DFT results

DFT (PBEsol) run on V6Mo (R-3), +1.5% biaxial strain in the (0001) plane finished: volume = 13.4 Å³/atom